DFT results

CaYIr (F-43m); PBEsol (remark: without LO-TO splitting); ω$_{max}$(Γ): 218 cm-1
Fe$_{6}$Co$_{5}$Ni (P-3m1, #164); EAM (force field) (remark: without LO-TO splitting); ω$_{max}$(Γ): 288 cm-1
Sc$_{2}$NO (C2/c, #15), (001) surface, 4.4 Å film; r²SCAN+D3(BJ); workfunction: 2.41 eV
Ni$_{4}$AuAl$_{3}$ (P4/mmm, #123), lead atom occupying an aluminum lattice site (PbAl) (site 1 of 3), 1 in 12; LDA; density of states within about 0.4 eV of the Fermi energy: 0.491 states/eV per atom
W$_{4}$S$_{7}$Te (Pm, #6), iodine atom occupying a sulfur lattice site (IS) (site 6 of 7), 1 in 28; r²SCAN+D3(BJ); substitution energy: 2.67 eV
Hf$_{4}$Ta$_{4}$GaSi$_{3}$ (P2, #3); r²SCAN; B$_{0}$: 178 GPa
CdAl$_{2}$SnO$_{6}$ (R3, #146), neutral antisite cadmium on the aluminum sublattice (CdAl) (site 1 of 2), 40-atom cell, from the pure elements; HSE06 (remark: doubtful: it includes the strain energy of another functional's geometry); energy of formation: 8.62 eV
LuIrAl (P-62m, #189), (10-10) surface, 17.9 Å film; vdW-DF-C09; density of states within about 0.2 eV of the Fermi energy: 0.659 states/eV per atom
La$_{3}$Pd$_{6}$Zn$_{2}$Al, (10-10)-oriented film, about 10 Å thick (on the ordered crystal's own axes); PBEsol; workfunction: 3.54 eV
Y$_{8}$AsP$_{3}$Te$_{4}$ (R-3m, #166), lutetium atom occupying an yttrium lattice site (LuY) (next to 1 As, 2 P and 3 Te), 1 in 16; HSE06; density of states within about 0.4 eV of the Fermi energy: 0.302 states/eV per atom
MoRu$_{2}$, (0001)-oriented film, about 13 Å thick; PBEsol+SOC; density of states within about 0.2 eV of the Fermi energy: 0.995 states/eV per atom
Ca$_{2}$YAu$_{2}$AgIn$_{3}$ (Amm2, #38), (010) surface, 13.5 Å film; MGGAC; calculated band-gap energy: 0.00 eV